DFT results

amorphous ternary oxide containing indium and gallium in a mole ratio of 1 to 2, O atom (bonded to 3 Ga; to 1 In and 3 Ga without the defect; 2.49 Å from the defect) at an O vacancy (charge +2; the missing O was bonded to 1 In and 2 Ga; nearest metals Ga at 2.0 Å, Ga at 2.3 Å, In at 2.5 Å, Ga at 2.9 Å and Ga at 3.1 Å) / HSE06 on r²SCAN geometries (remark: such values missed their lab check; a learned potential made the glass) / quadrupole coupling C_Q of ¹⁷O: 4.90 MHz
In-Ga-Zn oxide (amorphous, 3:1:1 metal atomic ratio), O atom (bonded to 1 In, 1 Ga and 2 Zn; 2.82 Å from the defect) at an O vacancy holding two H (charge 0; as two H on metals; the missing O was bonded to 2 In and 1 Ga; nearest metals In at 1.8 Å, Ga at 2.0 Å, In at 2.9 Å, Zn at 3.1 Å and In at 3.3 Å) / HSE06 on r²SCAN geometries (remark: such values missed their lab check; a learned potential made the glass; includes a lasting rearrangement of the glass) / quadrupole coupling C_Q of ¹⁷O: 2.98 MHz
amorphous ternary oxide containing indium and zinc in a mole ratio of 2 to 1, O atom (bonded to 3 In at 2.04 to 2.15 Å), sample 3, generated by quenching, no defect introduced / LAK on r²SCAN geometries (remark: such values missed their lab check; a learned potential made the glass) / quadrupole coupling C_Q of ¹⁷O: 2.47 MHz
amorphous-phase InGaZnO4, O atom (bonded to 1 In, 1 Ga and 1 Zn; 3.24 Å from the defect) at an O vacancy holding one H (charge -1; as H on metal; the missing O was bonded to 3 In and 1 Zn; nearest metals In at 1.7 Å, Zn at 1.7 Å, In at 2.1 Å, In at 2.5 Å and Ga at 3.6 Å) / HSE06 on r²SCAN geometries (remark: such values missed their lab check; a learned potential made the glass; it may ionize in a larger cell; metals trap two of the electrons, and in HSE06 such forms are almost never as stable as charge +1) / quadrupole coupling C_Q of ¹⁷O: 4.72 MHz
In-Ga-Zn oxide (amorphous, 3:2:1 metal atomic ratio), O atom (bonded to 3 Ga at 1.87 to 1.93 Å), sample 6, generated by quenching, no defect introduced / r²SCAN with semicore states (remark: such values missed their lab check; a learned potential made the glass) / quadrupole coupling C_Q of ¹⁷O: 5.62 MHz
amorphous Ga2O3, O atom (of a hydroxyl; neighbours Ga at 1.83 Å (which has 4 O), Ga at 1.94 Å (4 O); H at 1.006 Å; 1.01 Å from the defect) at interstitial H (charge +1; as a hydroxyl; nearest metals Ga at 2.3 Å, Ga at 2.4 Å, Ga at 2.4 Å, Ga at 2.5 Å and Ga at 2.9 Å) / LAK on r²SCAN geometries (remark: such values missed their lab check; a learned potential made the glass) / quadrupole coupling C_Q of ¹⁷O: 6.26 MHz / field-gradient asymmetry η: 0.33
amorphous ternary oxide containing indium and zinc in a mole ratio of 5 to 1, O atom (bonded to 1 In and 3 Zn at 1.90 to 2.28 Å), sample 3, generated by quenching, no defect introduced / LAK on r²SCAN geometries (remark: such values missed their lab check; a learned potential made the glass) / quadrupole coupling C_Q of ¹⁷O: 1.91 MHz
amorphous In-Ga oxide (In:Ga = 1:5), O atom (bonded to 2 In and 2 Ga; 3.95 Å from the defect) at interstitial H (charge +1; as a hydroxyl; nearest metals Ga at 2.4 Å, In at 2.6 Å, Ga at 2.7 Å, Ga at 2.9 Å and Ga at 3.0 Å) / LAK on r²SCAN geometries (remark: such values missed their lab check; a learned potential made the glass) / quadrupole coupling C_Q of ¹⁷O: 1.75 MHz
In-Ga-Zn oxide (amorphous, 2:1:2 metal atomic ratio), O atom (bonded to 1 Ga and 3 Zn at 1.91 to 2.06 Å), sample 5, generated by quenching, no defect introduced / LAK on r²SCAN geometries (remark: such values missed their lab check; a learned potential made the glass; the sign means little, as η is near 1) / quadrupole coupling C_Q of ¹⁷O: -3.00 MHz
amorphous ternary oxide containing gallium and zinc in a mole ratio of 2 to 1, O atom (bonded to 1 Ga and 3 Zn at 1.87 to 2.22 Å), sample 7, generated by quenching, no defect introduced / LAK on r²SCAN geometries (remark: such values missed their lab check; a learned potential made the glass; the sign means little, as η is near 1) / quadrupole coupling C_Q of ¹⁷O: -2.30 MHz
In-Ga-Zn oxide (amorphous, 5:1:3 metal atomic ratio), O atom (bonded to 1 In, 1 Ga and 2 Zn; 3.17 Å from the defect) at an O vacancy holding one H (charge -1; as H on metal; the missing O was bonded to 2 In and 2 Zn; nearest metals Zn at 1.7 Å, Zn at 2.0 Å, In at 2.3 Å, In at 2.4 Å and Ga at 3.5 Å) / DFT-r2SCAN (remark: such values missed their lab check; a learned potential made the glass; it may ionize in a larger cell; metals trap two of the electrons, and in HSE06 such forms are almost never as stable as charge +1) / quadrupole coupling C_Q of ¹⁷O: -2.29 MHz / field-gradient asymmetry η: 0.89
amorphous Ga-Zn oxide (Ga:Zn = 5:1), O atom (bonded to 3 Ga; 2.89 Å from the defect) at an O vacancy (charge +2; the missing O was bonded to 3 Ga; nearest metals Ga at 1.6 Å, Ga at 2.2 Å, Ga at 2.6 Å, Ga at 3.3 Å and Ga at 3.4 Å) / LAK on r²SCAN geometries (remark: such values missed their lab check; a learned potential made the glass; includes a lasting rearrangement of the glass) / quadrupole coupling C_Q of ¹⁷O: 5.09 MHz
In-Ga-Zn oxide (amorphous, 1:1:2 metal atomic ratio), O atom (bonded to 2 Ga and 1 Zn at 1.83 to 1.94 Å), sample 8, generated by quenching, no defect introduced / r²SCAN with semicore states (remark: such values missed their lab check; a learned potential made the glass) / quadrupole coupling C_Q of ¹⁷O: 5.75 MHz
amorphous ternary oxide containing indium and zinc in a mole ratio of 1 to 5, O atom (bonded to 1 In and 3 Zn; to 2 In and 2 Zn without the defect; 1.85 Å from the defect) at interstitial H (charge -1; as a hydroxyl; nearest metals Zn at 2.3 Å, Zn at 2.5 Å, Zn at 2.5 Å, Zn at 2.5 Å and In at 2.8 Å) / LAK on r²SCAN geometries (remark: such values missed their lab check; a learned potential made the glass; it may ionize in a larger cell; metals trap two of the electrons, and in HSE06 such forms are almost never as stable as charge +1; includes a lasting rearrangement of the glass) / quadrupole coupling C_Q of ¹⁷O: 2.66 MHz
amorphous In-Ga-Zn oxide (In:Ga:Zn = 2:1:3), O atom (bonded to 1 In, 1 Ga and 2 Zn at 1.87 to 2.21 Å), defect-free, quenched sample 4 / LAK on r²SCAN geometries (remark: such values missed their lab check; a learned potential made the glass) / quadrupole coupling C_Q of ¹⁷O: -2.30 MHz
amorphous In-Zn oxide (In:Zn = 1:1), O atom (bonded to 4 In at 2.21 to 2.30 Å), defect-free, quenched sample 5 / LAK on r²SCAN geometries (remark: such values missed their lab check; a learned potential made the glass) / quadrupole coupling C_Q of ¹⁷O: -1.87 MHz
In-Ga-Zn oxide (amorphous, 2:3:1 metal atomic ratio), O atom (bonded to 1 In and 2 Ga; 3.83 Å from the defect) at interstitial H (charge -1; as H on metal; nearest metals Ga at 1.6 Å, In at 2.0 Å, Zn at 3.0 Å, Ga at 3.1 Å and In at 3.5 Å) / HSE06 on r²SCAN geometries (remark: such values missed their lab check; a learned potential made the glass; usually not the lowest form at this charge; includes a lasting rearrangement of the glass) / quadrupole coupling C_Q of ¹⁷O: 5.95 MHz
amorphous In-Ga oxide (In:Ga = 1:1), O atom (bonded to 4 In; 2.99 Å from the defect) at interstitial H (charge +1; as a hydroxyl; nearest metals In at 2.7 Å, In at 2.7 Å, In at 2.8 Å, Ga at 3.0 Å and Ga at 3.4 Å) / LAK on r²SCAN geometries (remark: such values missed their lab check; a learned potential made the glass) / quadrupole coupling C_Q of ¹⁷O: 1.45 MHz
amorphous In-Ga-Zn oxide (In:Ga:Zn = 1:2:1), O atom (neighbours Ga at 1.81 Å (which has 4 O), Zn at 1.87 Å (3 O), In at 2.08 Å (5 O); 2.71 Å from the defect) at an O vacancy (charge 0; the missing O was bonded to 1 In, 1 Ga and 1 Zn; nearest metals Ga at 1.7 Å, In at 1.8 Å, Zn at 1.9 Å, Ga at 3.7 Å and In at 4.0 Å) / LAK on r²SCAN geometries (remark: such values missed their lab check; a learned potential made the glass) / quadrupole coupling C_Q of ¹⁷O: 4.90 MHz / field-gradient asymmetry η: 0.76
amorphous ternary oxide containing indium and gallium in a mole ratio of 3 to 1, O atom (bonded to 3 In; 2.75 Å from the defect) at an O vacancy holding two H (charge +2; as one H on metal and a hydroxyl; the missing O was bonded to 4 In; nearest metals In at 2.2 Å, In at 2.2 Å, In at 2.2 Å, In at 2.7 Å and In at 3.8 Å) / HSE06 on r²SCAN geometries (remark: such values missed their lab check; a learned potential made the glass) / quadrupole coupling C_Q of ¹⁷O: 3.37 MHz
amorphous ternary oxide containing indium and zinc in a mole ratio of 1 to 3, O atom (of a hydroxyl; neighbours Zn at 1.92 Å (which has 4 O), Zn at 2.13 Å (4 O); H at 0.967 Å; 0.97 Å from the defect) at interstitial H (charge -1; as a hydroxyl; nearest metals Zn at 2.5 Å, Zn at 2.6 Å, Zn at 2.7 Å, Zn at 2.7 Å and In at 2.9 Å) / LAK on r²SCAN geometries (remark: such values missed their lab check; a learned potential made the glass; it may ionize in a larger cell; metals trap two of the electrons, and in HSE06 such forms are almost never as stable as charge +1; includes a lasting rearrangement of the glass) / quadrupole coupling C_Q of ¹⁷O: -6.75 MHz / field-gradient asymmetry η: 0.76
amorphous-phase In2O3, O atom (bonded to 3 In; 1.63 Å from the defect) at an O vacancy (charge +2; the missing O was bonded to 3 In; nearest metals In at 2.2 Å, In at 2.3 Å, In at 2.4 Å, In at 3.1 Å and In at 3.2 Å) / DFT-r2SCAN (remark: such values missed their lab check; a learned potential made the glass) / quadrupole coupling C_Q of ¹⁷O: 3.93 MHz / field-gradient asymmetry η: 0.75
In-Ga-Zn oxide (amorphous, 1:3:2 metal atomic ratio), O atom (bonded to 3 Ga; 3.57 Å from the defect) at an O vacancy (charge 0; the missing O was bonded to 2 Ga and 1 Zn; nearest metals Ga at 1.7 Å, Ga at 1.7 Å, Zn at 2.8 Å, Ga at 3.2 Å and Ga at 3.3 Å) / DFT-r2SCAN (remark: such values missed their lab check; a learned potential made the glass) / quadrupole coupling C_Q of ¹⁷O: 6.37 MHz / field-gradient asymmetry η: 0.13
In-Ga-Zn oxide (amorphous, 5:1:6 metal atomic ratio), O atom (bonded to 1 In, 1 Ga and 2 Zn; 2.41 Å from the defect) at an O vacancy with one H 2.7 Å away (charge -1; as H on metal; the missing O was bonded to 2 In and 2 Zn; the metals nearest to the vacant site are In at 1.7 Å, Zn at 1.9 Å, In at 2.0 Å, Zn at 2.7 Å and Ga at 3.6 Å) / DFT-r2SCAN (remark: such values missed their lab check; a learned potential made the glass; it may ionize in a larger cell; metals trap two of the electrons, and in HSE06 such forms are almost never as stable as charge +1) / quadrupole coupling C_Q of ¹⁷O: 2.18 MHz / field-gradient asymmetry η: 0.87
In-Ga-Zn oxide (amorphous, 10:1:1 metal atomic ratio), O atom (bonded to 4 In at 2.17 to 2.23 Å), sample 7, generated by quenching, no defect introduced / LAK on r²SCAN geometries (remark: such values missed their lab check; a learned potential made the glass) / quadrupole coupling C_Q of ¹⁷O: 2.33 MHz
amorphous ternary oxide containing gallium and zinc in a mole ratio of 1 to 5, O atom (bonded to 1 Ga and 2 Zn at 1.81 to 1.92 Å), sample 4, generated by quenching, no defect introduced / LAK on r²SCAN geometries (remark: such values missed their lab check; a learned potential made the glass) / quadrupole coupling C_Q of ¹⁷O: -4.20 MHz
amorphous ternary oxide containing indium and gallium in a mole ratio of 2 to 1, O atom (bonded to 3 In at 2.00 to 2.13 Å), sample 7, generated by quenching, no defect introduced / LAK on r²SCAN geometries (remark: such values missed their lab check; a learned potential made the glass) / quadrupole coupling C_Q of ¹⁷O: 4.28 MHz
In-Ga-Zn oxide (amorphous, 1:4:1 metal atomic ratio), O atom (bonded to 1 In, 2 Ga and 1 Zn at 1.84 to 2.34 Å), sample 5, generated by quenching, no defect introduced / r²SCAN with semicore states (remark: such values missed their lab check; a learned potential made the glass) / quadrupole coupling C_Q of ¹⁷O: -2.57 MHz